Calculated properties

We ran DFT (r2SCAN) on an O atom (bonded to 3 In and 1 Ga; 3.49 Å from the defect) at an O vacancy holding two H (charge +2; as one H on metal and a hydroxyl; the missing O was bonded to 1 In and 2 Ga; nearest metals Ga at 2.0 Å, Ga at 2.1 Å, In at 2.4 Å, In at 3.0 Å and Ga at 3.7 Å) in amorphous In-Ga oxide (In:Ga = 2:1) (remark: not checked against measurements; a learned potential made the glass; without the cell's charged background, about 0.2 eV higher per unit of positive charge; with the core hole its sign may differ) and found that its initial-state O 1s core-level shift (CLS) from the mean O binding energy in the defect-free film is 0.59 eV and its initial-state chemical shift of the O 1s XPS binding energy from the same atom's defect-free value is 0.38 eV.
We ran PBEsol on r²SCAN geometries on a Rh(i) center in zirconium disilicide (ZrSi2) [Cmcm, orthorhombic] (remark: not checked against measurements) and found that its dissolution energy of Rh, referenced to bulk Rh is -1.14 eV.
When layered hexagonal Al0.67Sc0.33N doped with 16.7 cat% Y, held flat (clamped to the wurtzite phase's (0001) plane at +1% biaxial strain, one quasi-random Al24Sc16Y8N48 cell) is calculated with DFT-PBEsol (remark: not checked against measurements), the energy relative to the wz film is 93.3 meV per formula unit.
We ran hybrid DFT (HSE06) on V_Ge near the SiO2/Si0.75Ge0.25(110) interface with Si0.75Ge0.25 coherently strained to Si (2.6 Å into the Si0.75Ge0.25 from interface 2, at a site bonded to 4 Si, Fermi level at the VBM of Si0.75Ge0.25, against Ge) (remark: one site in one model; not checked against measurements) and found that its ΔEf, charge state -1 is 4.15 eV and its ΔEf, charge state -2 is 5.07 eV.
We ran r²SCAN+rVV10 on non-polar orthorhombic HfO2 (space group Pbcn) co-doped with 9.38 cat.% Ga and 9.38 cat.% V (stress-free, one quasi-random Hf26Ga3V3O64 cell) and found that its average effective coordination number of Ga is 5.4, its d_mean(Ga), bond length is 1.984 Å, its average effective coordination number of Hf is 5.7, its d_mean(Hf), bond length is 2.071 Å, its average effective coordination number of V is 4.7 and its d_mean(V), bond length is 1.832 Å.
We ran r²SCAN with HSE06 band edges on a Sn(Zn) center in MgZnO2 [Pmc21, orthorhombic] (an ordered alloy, in the growth that favours it most, with chemical potentials relative to the elements of 0 eV for Sn and -0.43 eV for Zn) (remark: the host itself is unstable; the chemical potentials are unsure; an unsure finite-size correction; not checked against measurements) and found that its formation energy at the VBM for charge state +2 is -4.00 eV and its formation energy ΔEf with the Fermi level at the center of the bandgap is -0.13 eV.
We ran PBEsol ΔSCF on r²SCAN+rVV10 geometries on a C atom (in C6H18BiClSbSi2; bonded to 3 H and Si; one of 6 alike) of the adsorbed product of the step O-BiCl2* + Sb(SiMe3)3 → O-BiCl(Sb(SiMe3)2)* + SiMe3Cl (earlier: BiCl3 binds at O-H and loses Cl as HCl) on α-cristobalite SiO2 (101) with silanol number αOH = 4.9 nm⁻² (single silanols) (coverage 0.61 per nm²) (remark: not checked against measurements; the product may have lower forms; less sure, as electrons probably drifted into a level that the hole pulls down) and found that its core-level C 1s binding-energy shift (relative to C bonded to 3 H and Si in gaseous Sb(SiMe3)3) is -0.09 eV.
When Tc at the Ga position in InGaZnO4 [P2/m, #10] (Ga and Zn ordered in rows, charge +1, spin 3/2, about Cs symmetry, nucleus: O with 1 Tc at 1.89 Å and 2 Zn at 2.02 Å, 1.89 Å from the atom with the most spin) is calculated with r²SCAN on HSE06 geometries, the eQV_zz/h at the ¹⁷O nucleus is -5.19 MHz and the atomic spin population (Voronoi partitioning) is 0.147 electrons.
When a surface In atom (bonded to 5 O, and to O of the adsorbate; 1.1 Å below the adsorbate-free surface's top heavy atom) beside intact adsorbed MoO2Cl2 on clean bixbyite In2O3(111) surface (coverage 0.56 per nm²) is calculated with PBEsol ΔSCF on r²SCAN+rVV10 geometries (remark: its lab check passed, but had no case like this; its calibration, in a metal, may not carry over; at best metastable, as a reacted form is lower), the EB(In 3d5/2) (adsorbate-free surface E_vac = 0, calibrated to one experimental line) is 449.78 eV.
When F(O)–H(i) in α-aluminium oxide (net spin 1 μB at charge -1 and 0 μB at charge -2, in a metastable form at charge -1) is calculated with hybrid DFT (HSE06) (remark: one charge is never the lowest (negative U); it has rearranged away from the named sites; such barriers missed their lab check, and real ones can be far lower), the classical electron capture barrier at charge -1 from the configuration coordinate diagram is 0.16 eV and the Marcus electron-capture barrier, q = -1 is 0.14 eV.
When the reaction RuCl2(CO)3(g) + Al(CH3)3(g) → RuAl(s) + 1/2 C2H6(g) + 2 CH3Cl(g) + 3 CO(g) is calculated with RPBE//rev-vdW-DF2 (remark: this method missed its lab check, putting depositions too far uphill), the electronic energy of reaction is 0.97 eV, the free energy change of the reaction at 200 °C, 1 bar of each gas is -1.06 eV, the free energy change of the reaction at 300 °C, 1 bar of each gas is -1.46 eV and the free energy change of the reaction at 400 °C, 1 bar of each gas is -1.85 eV.
We ran rev-vdW-DF2 on Al(CH3)2Cl adsorbed on (110)-oriented, Al/Rh-terminated RhAl after prior adsorption of 11.9 F atoms per nm² (1.01 nm² cell) (remark: the surface itself rearranges; the layer rearranges into a higher form than its reference, and a lower one may exist; an adsorbed state may be short-lived; it may split as it lands; the layer has a lower arrangement that the search missed; may include a further rebuilding of the surface) and found that its minimum adsorbate–surface Al–Rh distance is 3.07 Å, its shortest aluminum-aluminum bond from adsorbate to surface is 3.14 Å, its minimum adsorbate–surface C–Rh distance is 2.26 Å, its minimum adsorbate–surface Cl–Rh distance is 2.43 Å, its largest Al-C bond length inside the adsorbate is 2.28 Å and its Al–Cl bond distance in the adsorbate is 2.32 Å.
We ran HSE06 on r²SCAN+rVV10 geometries on barium-doped Hf0.75Zr0.25O2, antipolar orthorhombic phase (Pbca), 6.25% of cation sites doped, 3.12% of oxygen sites vacant as compensation (stress-free, one quasi-random Hf23Zr7Ba2O62 cell) (remark: not checked against measurements) and found that its highest occupied state relative to that of the ferroelectric Pca2_1 phase (anion alignment) is -0.12 eV and its CBM position referenced to the CBM of the polar Pca21 phase, using anion alignment is 0.22 eV.
We ran rev-vdW-DF2 on the reaction MoH2(EtCp)2* → MoH(EtCp)2* + H* on Mo(110) precovered with 9.1 O per nm² (1.75 nm² cell) (remark: this method missed its lab check on clean surfaces' barriers) and found that its transition-state energy referenced to the vapor-phase reactant is -3.30 eV and its ΔETS relative to the clean surface (gas-phase reference for both) is 1.32 eV.
When an O vacancy near the interface of amorphous Al2O3 on amorphous SiO2 (0.5 Å into the amorphous SiO2 from interface 1, at a site bonded to 1 Al + 1 Si) is calculated with hybrid DFT (HSE06) (remark: one site in one model; a metastable level; a lower state of another sort isn't counted; this method missed its lab check), the Et − Ev (+2/+1), a-Al2O3 is 2.68 eV, the E_CBM(a-Al2O3) − ε(+2/+1) is 2.75 eV, the Et − Ev (+2/+1), a-SiO2 is 3.21 eV and the E_CBM(a-SiO2) − ε(+2/+1) is 4.27 eV.
When an O atom (bonded to 2 Si at 1.64 to 1.65 Å with an angle of 134°; 2.5 Å from the defect's centre; 2.1 Å into the amorphous SiO2 from the interface) at an O vacancy (charge 0; 0.7 Å into the amorphous SiO2 from the interface) in a stack of SiO2/Si0.5Ge0.5(001) stack with the Si0.5Ge0.5 coherently strained to silicon is calculated with HSE06 ΔSCF (remark: atoms' shifts narrowly missed their lab check; one small model of the interface; the alloy is an ordered stand-in), the O 1s binding energy shift relative to the average inside the defect-free amorphous SiO2 is -0.52 eV.
We ran PBEsol on r²SCAN+rVV10 geometries on a shorted capacitor of monoclinic (P21/c) HfO2 (001) between Ir(110) electrodes (8 cation planes thick, clamped to the polar phase's lattice, twofold axis a along the polar phase's long axis, fcc Ir strained to fit the film, abrupt single-domain model) (remark: the same calculation in HSE06 missed its lab check) and found that its mean electron SBH of the two contacts is 1.80 eV and its (Φp,top + Φp,bottom)/2 is 2.26 eV.
We ran PBEsol on rescaled r²SCAN geometries on a freestanding NW (wire axis ∥ [2-1-10], D = 1.08 nm) of Ni2Al3 [P-3m1, trigonal] (27 atoms per repeat, as Al16Ni11, 300 K, current along the wire) (remark: not checked against measurements) and found that its ballistic conductance is 6.25 G₀, its area-specific ballistic conductance G_bal/A is 0.532 ×10¹⁵ S/m², its conductance per unit cross section relative to bulk in the ballistic limit is 0.892 and its conductivity relative to bulk at the same constant relaxation time is 0.496.
We ran CCSD(T)//ωB97X-D3(BJ) on the gas-phase proton-transfer reaction ZrCl4 + CH3SH → Zr(CH3S)Cl3 + HCl (remark: the same calculation in ωB97M-V missed its lab check on transition metals' reaction enthalpies) and found that its enthalpy change from reactants to products at 298 K is 56.8 kJ mol⁻¹.
When As on Si's site at the Si core of the basal 90° Shockley partial in SiC [P63mc] (4H polytype, Burgers vector 1/3⟨1-100⟩, line along ⟨11-20⟩, glide plane (0001), core structure: glide set, with the single-period reconstruction, one defect per 12.3 Å of line) is calculated with DFT (r2SCAN) (remark: this method missed its lab check in Si), the binding energy to the dislocation (positive = attractive) at a Fermi level 0.51 eV above the VBM is 0.89 eV and the binding energy to the dislocation (positive = attractive) at a Fermi level 2.07 eV above the VBM is 2.05 eV.
We ran DFT (r2SCAN) on Pca2₁ ZrO2:N (3.12% anion-site substitution, 1.56% of O sites vacant for charge compensation) ((001) film at 0% biaxial strain, Zr32O61N2 cell, uniform polarization reversal through the tetragonal structure) (remark: the same calculation in r2SCAN+rVV10 missed its lab check; real films switch at far lower fields) and found that its Ec (intrinsic, max. path slope, forward) is 9.0 MV/cm and its intrinsic Ec from the steepest slope of the path (backward) is 6.6 MV/cm.
We ran DFT-PBEsol on Ti interface diffusion at the Cu(111) ∥ β-Si3N4(0001) CSL interface (matched at 9:1 surface cells, rotated by 0°, Si3N4 strained by -0.3% and -0.3%) (remark: the same calculation in r2SCAN missed its lab check; an idealized interface; may depend on the cell's width) and found that its migration energy of the Ti interstitial or interstitialcy along [-101] is 1.61 eV and its migration energy of the Ti interstitial or interstitialcy along [1-21] is 1.61 eV.
We ran rev-vdW-DF2//r²SCAN+rVV10 on the etch step (*Ge)(*GeH)2Ge• + Cl2(g) → (*Ge)(*GeH)2GeCl + Cl(g) (the dangling bond taking Cl from Cl2) on H-terminated Ge(110) (one H per surface Ge atom) (1.36 nm² cell) (remark: r2SCAN+rVV10 missed its lab check on barriers; no saddle was found; other bonds change too; semilocal DFT tends to lower or remove radicals' barriers; the barrier from the intact adsorbed state is unknown) and found that its overall reaction barrier, taken as the greatest climb from any state to a later one on the energy profile including desorption is 1.69 eV.
We ran r²SCAN+rVV10 on polar Pca2₁ HfO2 with cation-site fractions of 6.25% Mg and 12.5% Nb (stress-free, one quasi-random Hf26Nb4Mg2O64 cell, uniform polarization reversal with oxygen crossing the cation planes, through Pbcm) and found that its mean anion displacement between the two polarization states, relative to the cations is 0.702 Å and its average effective charge carried by an anion during switching is -2.02 e.
When Be migration by the vacancy mechanism in MoC [P-6m2] (on C's site, paired with a vacancy of C) is calculated with PBEsol on r²SCAN geometries (remark: the same calculation in r2SCAN missed its lab check), the activation energy of diffusion at a fixed vacancy concentration is 1.92 eV.
When the aqueous cleavage of the Si-O bond of Si(OH)2-O in the ring Si(OH)2O(SiH2O) (a cluster model of strained SiO2) by H3PO4 (3 further explicit waters, etchant at 1 mol/L, associative path) is calculated with ωB97M-V/C-PCM//B3LYP-D4 (remark: this method missed its lab check), the ΔG‡(25 °C, largest rise from reactants or any earlier minimum) is 25.7 kJ mol⁻¹ and the decadic logarithm of the Eyring–Polanyi rate per bond in s⁻¹ at 25 °C with etchant at 1 mol dm⁻³ is 8.3.
We ran HSE06 on r²SCAN+rVV10 geometries on Be-Zr codoped zincblende GaN with 4.17% and 4.17% of the cations replaced, respectively (stress-free, one quasi-random Ga44Be2Zr2N48 cell) (remark: not checked against measurements) and found that its valence band edge relative to the wurtzite VBM, with levels aligned at the anions is 0.03 eV and its conduction band minimum relative to that of the wurtzite phase, anion-aligned is -0.21 eV.
When the ligand transfer O* + SiF4 → O-SiF3* + F*, which hands F to a top Zr atom (originally bonded to 6 O) on clean m-ZrO2(-111) (1.33 nm² cell) is calculated with HSE06-D3(BJ)//r²SCAN+rVV10 (remark: not checked against measurements), the adsorption energy of the reactant in the initial state, negative when bound is -1.97 eV and the energy change from the separated reactants to the product is -2.13 eV.
We ran r²SCAN molecular dynamics on the Mo PKA in molybdenum(IV) sulfide (MoS2) (2H polytype, bonded to 6 S, 150-atom cell at 0 K, at r2SCAN+rVV10's lattice, kicked along [-1 0.52 0.48 0.11], 36° from pointing at a bonded neighbour, on a line that passes 0.9 Å from the Mo atom 3.0 Å ahead, one trajectory after a recoil of 32.6 eV) and found that its PE at 767.86 fs, referenced to the perfect lattice is 15.82 eV.
When an O atom (bonded to 1 In and 2 Ga; 2.78 Å from the defect) at an O vacancy holding one H (charge +1; as H on metal; the missing O was bonded to 2 Ga and 1 Zn; nearest metals Ga at 1.7 Å, Zn at 2.1 Å, Ga at 2.8 Å, Zn at 2.9 Å and In at 3.4 Å) in amorphous oxide with a metal composition of In:Ga:Zn = 2:1:2 is calculated with DFT (r2SCAN) (remark: not checked against measurements; a learned potential made the glass; includes a lasting rearrangement of the glass; without the cell's charged background, about 0.2 eV higher per unit of positive charge; with the core hole its sign may differ), the initial-state O 1s core-level shift (CLS) from the mean O binding energy in the defect-free film is 0.54 eV and the initial-state chemical shift of the O 1s XPS binding energy from the same atom's defect-free value is -0.01 eV.
We ran ωB97M-V/C-PCM//B3LYP-D4 on Ti(OSiH3)2(OH)-OSiH3 (cluster model of titanium silicate) undergoing acid hydrolysis of its Ti-O bond by H3O⁺ in water (3 further explicit waters, etchant at 1 mol/L, hydrolysis) (remark: this method missed its lab check; the metal has fewer neighbors than in many solids, so may react far more easily than its film; the metal may hold too few waters; ωB97M-V's barriers on metals are below measured ones; forms with a further bridge, which can be much lower, were left out) and found that its ΔG‡(25 °C, largest rise from reactants or any earlier minimum) is 61.4 kJ mol⁻¹ and its decadic logarithm of the Eyring–Polanyi rate per bond in s⁻¹ at 25 °C with etchant at 1 mol dm⁻³ is 2.0.
We ran harmonic transition-state theory on RPBE//rev-vdW-DF2 on the splitting of surface-bound CCHCHCHCC into surface-bound CHCHCHC and C2 on the Si-terminated (210) face of TiSi (b shortest, a longest) (remark: a much lower path may exist) and found that its decadic logarithm of the forward rate coefficient in s⁻¹ at 200 °C is -4.5, its decadic logarithm of the forward rate coefficient in s⁻¹ at 300 °C is -1.4, its decadic logarithm of the forward rate coefficient in s⁻¹ at 400 °C is 0.7 and its log10 of the backward rate constant in site⁻¹ s⁻¹ at 300 °C and unit coverages is -0.2.